Computed values

Crystal, Space group, System, Functional, Remark, Result
(10-10)-oriented ordered ZnTe₀.₅Se₀.₅ surface, "P3m1, No. 156", "top layer ZnSe, then ZnTe, from the bulk band edges", r2SCAN+rVV10, -, valence band maximum below the vacuum level 5.3 eV
(001)-oriented MnIn₂Zr₂S₆ surface, "C2/m, No. 12", "top layer a half-occupied layer of In, then 3 S, from the bulk band edges", r2SCAN, -, electron affinity (EA) 3.7 eV
(10-1)-oriented La₂TiVO₆ surface, "P2₁/c, No. 14", "top layer O, then O and O, from the bulk band edges", HSE06, -, valence band maximum below the vacuum level 3.6 eV
monazite-type BiPO₄, "P2₁/c, No. 14", "C_O defect, site 4e at 0.35 0.6 0.04", r2SCAN with HSE06 band edges, further charges may be stable, ε(0/4+) − E_v 2.60 eV; E_c − ε(0/4+) 2.73 eV; acceptor ionization energy (-/0) 2.74 eV; E_c − ε(-/0) 2.59 eV; ε(2-/-) − E_v 2.83 eV; E_c − ε(2-/-) 2.50 eV
BaZr(BO₃)₂, "R-3, No. 148", Si_B defect, r2SCAN with HSE06 band edges, -, "zero-phonon line energy E_ZPL for capture of a hole by the defect with charge 0 3.60 eV; relaxation energy for hole capture in charge state 0 2.01 eV; ⟨ħω⟩ (h⁺ capture, initial q = 0) 53 meV; lower bound to the Huang-Rhys S factor for hole capture at a centre in charge state 0 37.9; classical barrier ΔE_b for non-radiative hole capture in the 0 charge state 0.31 eV; luminescence peak if a centre of charge 0 captures a hole radiatively 1.58 eV"
(10-10)-oriented C14 TaCr₂ surface, -, "top layer Ta₂Cr, then 2 Cr", r2SCAN, -, isotropic part of the surface stress tensor (positive for tension) 4.3 N/m
M-type LuTaO₄, -, Taᵢ defect, DD-RSH-CAM, -, ε(3+/5+) − E_v 3.82 eV; E_c − ε(3+/5+) 3.11 eV; ε(2+/3+) − E_v 4.30 eV; E_c − ε(2+/3+) 2.63 eV; ε(+/2+) − E_v 4.37 eV; E_c − ε(+/2+) 2.57 eV
(201)-oriented K₂SnBr₆ surface, "P4/mnc, No. 128", "top layer a half-occupied layer of Br, then a half-occupied layer of Br, a half-occupied layer of K₂Br₂, a half-occupied layer of Br, Sn, a half-occupied layer of Br and K₂Br₂, from the bulk band edges", HSE06, -, valence band maximum below the vacuum level 7.5 eV
Sr₂ScGaO₅, "Ima2, No. 46", "N_O defect, site 4b at 0.25 0.66 0.34", r2SCAN with HSE06 band edges, -, acceptor ionization energy (-/0) 1.62 eV; E_c − ε(-/0) 2.89 eV
chalcopyrite CdGeP₂, -, V_P defect, HSE06, -, ε(0/+) − E_v 0.50 eV; donor ionization energy (0/+) 1.17 eV; acceptor ionization energy (-/0) 0.76 eV; E_c − ε(-/0) 0.91 eV
SrBaTi₆O₁₃, "C2/m, No. 12", configurationally random alloy, r2SCAN+U, -, average sphere-integrated spin moment magnitude per Ti atom 0.17 μB
(001)-oriented wolframite-type ScNbO₄ surface, -, "top layer O, then O and ScNb, from the bulk band edges", r2SCAN, -, electron affinity (EA) 3.4 eV
(101)-oriented stannite CuZn₂GaS₄ surface, -, "top layer a half-occupied layer of Cu, then S, from the bulk band edges", r2SCAN, -, valence band maximum below the vacuum level 5.5 eV
(110)-oriented CuGaTeS surface, "I2₁2₁2₁, No. 24", "top layer CuGaTe₂, then CuGaS₂, from the bulk band edges", r2SCAN, -, valence band maximum below the vacuum level 5.0 eV
(100)-oriented Ba₃TiS₅ surface, "I4/mcm, No. 140", "top layer Ba, then 2 S", r2SCAN+rVV10, -, "shift of the outer Ba atoms toward the vacuum, relative to the slab midplane -0.13 angstrom"
(0001)-oriented Ba₂H₃Br surface, "P-3m1, No. 164", "top layer a half-occupied layer of Br, then Ba", r2SCAN, -, γ_surf 0.4 J/m²
baddeleyite (ZrO₂), -, Y_Zr-V_O associate, HSE06, shallow levels aren't counted, highest stable charge state 1 e; most negative stable charge state -1 e
L12 Cu3Au, Pm-3m, dilute Mn solute, r2SCAN, it replaces Cu, enthalpy of dissolution per solute atom at saturation 0.40 eV; ΔV 3.7 Å³ per solute atom; μ_solute 4.1 μB
GdAl₀.₅Sc₀.₅O₃, "Pnma, No. 62", configurationally random alloy, HSE06, -, calculated band gap 6.3 eV
(101)-oriented Pd₂Be surface, "I4/mmm, No. 139", "top layer a half-occupied layer of Be, then Pd", r2SCAN, -, γ_surf 1.9 J/m²
UV3O10, P-1, "(100) surface, ending in 2 O over O", r2SCAN+U, -, energy of filled surface states above the top of the valence band 0.26 eV; isotropic part of the surface stress tensor (positive for tension) 2.7 N/m
ordered Ba₀.₅Ca₀.₅CO₃, "P2₁/m, No. 11", "Cl_O defect, site 2e at 0.64 0.25 0.51, in the growth that favours it most", r2SCAN with HSE06 band edges, further charges may be stable, formation energy at the VBM for charge state +1 -0.11 eV; formation energy at the VBM for charge state 0 3.22 eV; formation energy at the VBM for charge state -1 6.80 eV
(V₀.₂₅Sb₀.₇₅)₂O₅, "C2/c, No. 15", configurationally random alloy, r2SCAN, -, V/N 11 A^3/atom
Ca₄Al₂Si₂O₁₁, "C2, No. 5", "V_Ca× defect, site 2a at 0 0 0, Ca-rich", r2SCAN, -, defect formation enthalpy ΔH_f 8.4 eV